Computed values

Formula, Space group, Case, Functional, Remark, Result
Nb2MgS6, "C2/m, monoclinic", -, DFT-PBEsol, -, lowest zone-center optical phonon frequency (negative if imaginary) 63.83 cm^-1
Au3Na3H4F2, "Cm, monoclinic", -, DFT-PBEsol, -, lowest zone-center optical phonon frequency (negative if imaginary) 15.66 cm^-1; mean high-frequency relative permittivity 5.303; long-wavelength index of refraction (isotropic average) 2.303
Rh6LuY2Ca3, "Cmmm, orthorhombic", -, r2SCAN+D3(BJ)-ATM, -, density of states N(E) averaged over approximately EF ± 0.4 eV 0.371 states/eV per atom; mixing enthalpy with respect to P4/mmm CaYRh2 and P4/mmm CaLuRh2 1.686 meV per atom
Sc2GeTe, "P63/mmc, hexagonal", +3.6% uniaxial strain along [11-20], r2SCAN+SOC, -, volume per atom 23.8 Å^3/atom
Mn4Fe, "I4/m, tetragonal", on the lattice of FeNi4, SevenNet-0 (machine-learned potential), -, lowest zone-center optical phonon frequency (negative if imaginary) 148.7 cm^-1
CaMg2H6, P4/mmm, -, AM05+SOC, -, volume per atom 11.8 Å^3/atom
Zn3MgSe3Te, "P3m1, trigonal", "+1% biaxial strain in the (11-20) plane, other dimensions held", hybrid DFT (HSE06), -, calculated electronic band gap 1.42 eV
Sr4ZnS5, I4/mmm, -, DFT-PBEsol, -, lowest zone-center optical phonon frequency (negative if imaginary) -165.8 cm^-1; mean high-frequency relative permittivity 5.879; long-wavelength index of refraction (isotropic average) 2.425; double refraction (ne − no) -0.034
GaPtHfLi, "F-43m, cubic", -, GW (G0W0 from HSE06), -, calculated electronic band gap 1.94 eV
GaV, "Cmcm, orthorhombic", +1.5% biaxial strain in the (001) plane, hybrid DFT (HSE06), without LO-TO splitting, highest Γ-point phonon frequency 318 cm^-1
PtAg3, Pm-3m, -, r2SCAN+D3(BJ)-ATM+SOC, -, density of states N(E) averaged over approximately EF ± 0.4 eV 0.307 states/eV per atom
W7Ti2, "P-3m1, trigonal", -, DFT (r2SCAN), -, room-temperature resistivity 9.9 μΩ cm
AgMn2Nb3, "P4/mmm, tetragonal", -, optB86b-vdW, -, density of states N(E) averaged over approximately EF ± 0.4 eV 0.785 states/eV per atom
CsK5Bi2, P3m1, -, PET-MAD-S 1.6 (machine-learned potential), -, ΔEf -0.52 eV/atom
CuBeP, "F-43m, cubic", -, MACE-MPA-0+D3(BJ) (machine-learned potential), -, longitudinal sound velocity vl (polycrystalline) 5.947 km s⁻¹; isotropic aggregate VS 2.273 km s⁻¹; θD from the mean sound velocity 333.4 K
In2Sc2YN5, "I4/mmm, tetragonal", -, DFT-PBEsol, -, volume per atom 12.4 Å^3/atom